Computed values

| Compound | Case | Method | Remark | Reaction energy of the conversion [eV] |
|---|---|---|---|---|
| bare rutile TiO2(110) | reaction Ti* + GeCl4(g) → [1 Ge in Ti's place]* + TiCl4(g) at a top Ti atom (originally bonded to 5 O), 1.15 nm² cell | ωB97M-V//r2SCAN+rVV10 | not checked against measurements; sensitive to the slab's thickness | 1.14 |